First-principles data

compound & symmetry & case & functional & hole mass (harmonic mean over directions) [m_e] \\
\hline
trigonal CdHgS₄Zn₂ & P3m1, trigonal & P = 8 GPa & DFT-PBE & 0.361 \\